At the HSE06 on r2SCAN geometries level, an O atom (bonded to 1 In, 1 Ga and 2 Zn; to 1 In, 1 Ga and 1 Zn without the defect; 3.55 Å from the defect) at interstitial H (charge -1; as H on metal; nearest metals In at 1.8 Å, Ga at 2.8 Å, In at 3.1 Å, In at 3.1 Å and Zn at 3.2 Å) in amorphous InGaZnO4 of low density (4.75 g/cm³) (remark: such values missed their lab check; a learned potential made the glass; usually not the lowest form at this charge; the sign means little, as η is near 1) shows a ¹⁷O NMR quadrupolar coupling parameter C_Q of 3.24 MHz.